Computed values

Formula; Case; Theory; Remark; Fermi level, counted upwards from the conduction band minimum, at which the ion takes two electrons and parts into a neutral O vacancy and a distant ion (charge +1) [eV]
F occupying the oxygen site in amorphous 3:1:1 In-Ga-Zn oxide; O site originally coordinated by four In atoms at 2.12, 2.24, 2.34 and 2.37 Å; r2SCAN meta-GGA; "a learned potential made the glass; not checked against measurements; one site in one model; includes a lasting rearrangement of the glass"; 1.10
F on O's site in amorphous Ga-Zn oxide (Ga:Zn = 2:1); at an O site originally bonded to Ga at 1.83 Å, Ga at 1.84 Å, Zn at 2.02 Å; r2SCAN meta-GGA; "a learned potential made the glass; not checked against measurements; one site in one model"; 0.41
single F-for-O substitution in a low-density model of amorphous InGaZnO4 at 4.75 g/cm³; O site with d(O–Ga) = 1.83 Å and d(O–In) = 2.10, 2.21 Å in the defect-free cell; HSE06 (relaxed in HSE06); "a learned potential made the glass; not checked against measurements; one site in one model"; 0.10